formula	system	theory	remark	result
electron-impact cracking of SnF2Br gas to SnFBr⁺ + F + 2e⁻	-	PBE0-D3(BJ)//ωB97X-D3(BJ)	not checked against measurements	thermochemical threshold energy at 0 K 12.80 eV
O2 adsorbed on Ru(10-15) with an O precoverage of 8.9 nm⁻²	1.35 nm² cell	r2SCAN+rVV10//rev-vdW-DF2	the same calculation in rev-vdW-DF2 missed its lab check on clean surfaces; the layer rearranges into a higher form than its reference, and a lower one may exist; the search may have missed a lower arrangement of the layer	adsorption energy (negative if bound) -1.78 eV
atomic Co adsorbed on Co(0001)	-	r2SCAN+rVV10//rev-vdW-DF2	the same calculation in rev-vdW-DF2 missed its lab check	formation energy (against Co(s)) 0.95 eV
O-O dimer formed by self-trapped holes (peroxide, defect charge +2) in a-In2O3	on atoms within a few Å of an O site at the top of the valence band, originally bonded to In at 2.06 Å, In at 2.12 Å, In at 2.35 Å, Fermi level at the conduction band minimum, against the perfect film	HISS	a learned potential made the glass; not checked against measurements, and a related check on crystals missed; one site in one model	formation energy (charge +2) 2.29 eV
reaction Ti(CH3CH(CH3)O)2* → Ti(CH3CH(CH3)O)* + CH3CH(CH3)O* on Si-terminated C54-TiSi2(111)	-	rev-vdW-DF2	-	Ti-O distance in the transition state (breaking bond) 2.62 Å; magnitude of the transition state's imaginary frequency (rigid slab) 47 cm-1; net Bader charge on the adsorbate in the transition state 0.10 e; zero-point correction to the forward barrier -0.02 eV
diamond-cubic Ge	Y_Ge center, in its lowest form at each charge	HSE06	-	relaxation volume (charge +1, Fermi level at the valence band top) 14.1 Å³; relaxation volume (charge +1, Fermi level at the conduction band bottom) 22.2 Å³; slope of the formation energy with tensile biaxial strain in the (001) plane (charge +1, Fermi level at the valence band top) -83 meV/%; slope of the formation energy with tensile strain under uniaxial stress along [110] (charge +1, Fermi level at the valence band top, minimum over orientations) -104 meV/%; slope of the formation energy with tensile strain under uniaxial stress along [110] (charge +1, Fermi level at the valence band top, maximum over orientations) 23 meV/%
BC adsorbed on Al/Co-terminated CoAl(110)	-	rev-vdW-DF2	this method missed its lab check	formation energy (against BH3(g), CH4(g) and H2(g)) 1.22 eV
aqueous [Zn(C2H4NO2)(OH)(H2O)3]	octahedral, singlet, ligand bound by 1 amine N and 1 carboxyl O; ligand, in any protonation state: glycinate	B3LYP-D4/C-PCM with no outer waters	-	bond length from Zn to the ligand's carboxyl O 2.102 Å; bond length from Zn to the ligand's amine N 2.145 Å; bond length from Zn to hydroxide 1.956 Å; shortest bond length from Zn to water 2.242 Å; longest bond length from Zn to water 2.285 Å